Computed values

formula	system	method	remark	result
clean NiSi(010) (Pnma setting, b the shortest axis)	surface Ni atom (bonded to H and 4 Si, and to B of the adsorbate; 0.2 Å above the adsorbate-free surface's top heavy atom) beside reacted B2H6 (split into B2H5 (on Ni and Si) and H (on Si)), adsorbed at a surface density of 0.89 × 10¹⁴ per cm²	r²SCAN ΔSCF on r²SCAN+rVV10 geometries	its lab check passed, but had no case like this; the thin slab distorts; the surface is metastable, as it has a lower form; its calibration, in a metal, may not carry over; other products may be lower	core-level Ni 2p3/2 binding energy (from the Fermi level, calibrated to one measured line) 853.08 eV
bare NiAl(110) surface	Ni atom (bonded to 4 C, and to 2 Ni and 2 Al of the surface) of intact adsorbed Ni(CO)4, adsorbed at a surface density of 1.08 × 10¹⁴ per cm²	r²SCAN ΔSCF on r²SCAN+rVV10 geometries	its lab check passed, but had no case like this; partly dissociated, with a bond stretched by over 18%; at best metastable, as a reacted form is lower; less sure for a transition metal in a compound	core-level Ni 2p3/2 binding energy (from the Fermi level, calibrated to one measured line) 854.17 eV; core-level Ni 2p3/2 binding-energy shift (relative to the substrate's own line) 1.30 eV; initial-state part of the Ni 2p3/2 shift (relative to the substrate's own line) 1.27 eV; final-state (screening) part of the Ni 2p3/2 shift (relative to the substrate's own line) 0.03 eV
Si(100)-(2×1) with the dangling bond of every dimer atom saturated by one H	Ni atom (in C10H10Ni; bonded to 8 C) of reacted NiCp2 (inserted into a surface Si-Si bond), adsorbed at a surface density of 0.85 × 10¹⁴ per cm²	PBEsol ΔSCF on r²SCAN+rVV10 geometries	its lab check passed, but had no case like this; its calibration, in a metal, may not carry over; other products may be lower; less sure for a transition metal in a compound	core-level Ni 2p3/2 binding energy (from the vacuum level of the adsorbate-free surface, calibrated to one measured line) 858.17 eV